Calculations on Cl$_\text{Se}$ (site 1 of 2) in orthorhombic ZnBeSe$_{2}$ [Pna2$_{1}$] (1 in 16) with r2SCAN+D3(BJ) yield a net spin magnetic moment per cell of 1 Bohr magnetons and a maximum local spin moment of 0.141 Bohr magnetons.
With SevenNet-l3i5 (machine-learned potential), we obtain for ScTlGeBr6 [P312] a K$_{0}$ of 13 GPa.
Calculations on Cd$_\text{i}$ (q = 0) in cubic Al$_{6}$Cd$_{4}$O$_{12}$Te [I$\bar{4}$3m] (46-atom cell, from the pure elements) with optB88-vdW (remark: doubtful: it includes the strain energy of another functional's geometry) yield a formation enthalpy of 1.98 eV.
Calculations on tetragonal ZnRh$_{5}$Fe$_{4}$ [P4/mmm] with hybrid DFT (HSE06) (remark: doubtful: it includes the strain energy of another functional's geometry) yield a ΔH$_{f}$ of -0.60 eV per atom.